DFT (r2SCAN) run on W located at the Σ5 (001) twist grain boundary of bcc Mo, one solute atom per 0.99 nm² (remark: this method missed its lab check) finished: segregation energy from a substitutional site in bulk Mo (negative if bound) (most stable site) = 0.03 eV